Q: What does r2SCAN give for LaScO2S (P4mm, tetragonal) (remark: signs depend on the cell's orientation)?
A: The Pockels coefficient r33 is -5.73 pm/V, the Pockels coefficient r51 is 4.53 pm/V and the Pockels coefficient r13 is 3.84 pm/V.

Task: estimate the r2SCAN result for CdBeS2 (I-42d, tetragonal) (remark: signs depend on the cell's orientation).
Answer: Pockels coefficient r63 -2.11 pm/V and Pockels coefficient r41 -1.44 pm/V

Task: estimate the r2SCAN result for ZnGeTeO6 (P312, trigonal) (remark: signs depend on the cell's orientation).
Answer: Pockels coefficient r22 0.56 pm/V and Pockels coefficient r41 0.21 pm/V

Task: estimate the r2SCAN result for InAl2F9 (P321, trigonal) (remark: signs depend on the cell's orientation).
Answer: Pockels coefficient r41 -0.48 pm/V and Pockels coefficient r11 -0.20 pm/V

Q: What does r2SCAN give for Ag2BeGeS4 (I-4, tetragonal) (remark: signs depend on the cell's orientation)?
A: The Pockels coefficient r41 is -3.42 pm/V, the Pockels coefficient r63 is -3.03 pm/V, the Pockels coefficient r13 is -1.77 pm/V and the Pockels coefficient r51 is -1.43 pm/V.

Q: What does r2SCAN give for Cu3NbSe3S (R3m) (remark: signs depend on the cell's orientation)?
A: The Pockels coefficient r33 is 0.92 pm/V, the Pockels coefficient r22 is -0.83 pm/V, the Pockels coefficient r51 is -0.34 pm/V and the Pockels coefficient r13 is -0.25 pm/V.

Task: estimate the r2SCAN result for Ag3GeF7 (Cm, monoclinic) (remark: signs depend on the cell's orientation).
Answer: Pockels coefficient r11 0.67 pm/V, Pockels coefficient r62 -0.26 pm/V, Pockels coefficient r42 0.15 pm/V and Pockels coefficient r21 0.11 pm/V

Q: What does r2SCAN give for β1-K2ThF6 (remark: signs depend on the cell's orientation)?
A: The Pockels coefficient r11 is 1.00 pm/V.

Task: estimate the r2SCAN result for chalcopyrite BeSiAs2 (remark: signs depend on the cell's orientation).
Answer: Pockels coefficient r63 -0.85 pm/V and Pockels coefficient r41 -0.79 pm/V

Task: estimate the r2SCAN result for ZnAl2Se3S (P1) (remark: signs depend on the cell's orientation).
Answer: Pockels coefficient r41 1.93 pm/V, Pockels coefficient r52 1.91 pm/V, Pockels coefficient r63 1.78 pm/V, Pockels coefficient r51 -0.30 pm/V, Pockels coefficient r43 0.24 pm/V and Pockels coefficient r42 0.18 pm/V

Task: estimate the r2SCAN result for BeSiAsP (I212121) (remark: signs depend on the cell's orientation).
Answer: Pockels coefficient r63 -0.87 pm/V, Pockels coefficient r41 -0.84 pm/V and Pockels coefficient r52 -0.79 pm/V

Task: estimate the r2SCAN and r2SCAN+rVV10 result for Ta3SBr7 (Cm, monoclinic) (remark: signs depend on the cell's orientation).
Answer: Pockels coefficient r33 -13.4 pm/V, Pockels coefficient r51 2.84 pm/V, Pockels coefficient r13 2.01 pm/V, Pockels coefficient r31 1.79 pm/V, Pockels coefficient r11 1.43 pm/V and Pockels coefficient r42 1.24 pm/V

Task: estimate the r2SCAN and r2SCAN+rVV10 result for BaGa2SiSe6 (P1) (remark: signs depend on the cell's orientation).
Answer: Pockels coefficient r21 1.82 pm/V, Pockels coefficient r62 1.79 pm/V, Pockels coefficient r32 1.56 pm/V, Pockels coefficient r23 -1.00 pm/V, Pockels coefficient r42 -0.96 pm/V and Pockels coefficient r51 0.77 pm/V

Q: What does r2SCAN and r2SCAN+rVV10 give for Tl2ZnI4 (P2_1, monoclinic) (remark: signs depend on the cell's orientation)?
A: The Pockels coefficient r22 is 8.21 pm/V, the Pockels coefficient r32 is -7.10 pm/V, the Pockels coefficient r43 is -3.93 pm/V, the Pockels coefficient r12 is -3.58 pm/V, the Pockels coefficient r61 is -2.55 pm/V and the Pockels coefficient r52 is 0.75 pm/V.

Q: What does r2SCAN give for Tb(HCO2)3 (R3m, rhombohedral) (remark: signs depend on the cell's orientation)?
A: The Pockels coefficient r22 is -2.38 pm/V, the Pockels coefficient r51 is -1.43 pm/V, the Pockels coefficient r33 is 1.04 pm/V and the Pockels coefficient r13 is -0.68 pm/V.

Q: What does r2SCAN give for Cu2MgSiSe2S2 (Fmm2, orthorhombic) (remark: signs depend on the cell's orientation)?
A: The Pockels coefficient r51 is 0.96 pm/V, the Pockels coefficient r42 is -0.81 pm/V, the Pockels coefficient r33 is -0.52 pm/V, the Pockels coefficient r23 is -0.47 pm/V and the Pockels coefficient r13 is 0.47 pm/V.